Simulation summary

a free-standing (101) film of 6 cation layers cut from tetragonal (P42/nmc) ZrO2, indexed on a 3.6 × 3.6 × 5.2 Å cell, bare, doped with 2 Lu for Zr and 1 O vacancy per 45 Å² cell, dopants in the outermost cation layer
functional: PBEsol on r2SCAN+rVV10 geometries
remark: the same calculation in r2SCAN+rVV10 missed its lab check; the doped film is only metastable with the dopants in the middle
segregation energy per Lu atom from the film center, negative if favored: -0.337 eV per Lu

unsupported 6-cation-layer HfO2 (101) slab cleaved from the tetragonal P42/nmc phase, indices referred to a 3.6 × 3.6 × 5.2 Å cell, clean surfaces, 2 Lu substituting for Hf and 1 O vacancy per 45 Å² surface cell, dopants in the top cation layer
functional: r2SCAN on r2SCAN+rVV10 geometries
remark: the same calculation in r2SCAN+rVV10 missed its lab check; the doped film is only metastable; includes the doped film's leaving its phase with the dopants in the middle
segregation energy per Lu atom from the film center, negative if favored: -0.006 eV per Lu